At the r²SCAN level, VFeCo4B8 (C2/m, no. 12) shows an average bond length from Fe to its 12 closest atoms of 2.299 Å and an average bond length from V to its 12 closest atoms of 2.294 Å.

According to r²SCAN, MnFe2PtNi4 (Amm2, no. 38) has an average bond length from Fe to its 12 closest atoms of 2.566 Å.

At the r²SCAN level, Mn2Fe2Pt4Ni5 (Cm, no. 8) shows an average bond length from Fe to its 12 closest atoms of 2.628 Å and an average bond length from Mn to its 12 closest atoms of 2.644 Å.

At the PBEsol level, FeCoPt4Ni3 (Cm) shows an average bond length from Fe to its 12 closest atoms of 2.625 Å and an average bond length from Co to its 12 closest atoms of 2.617 Å.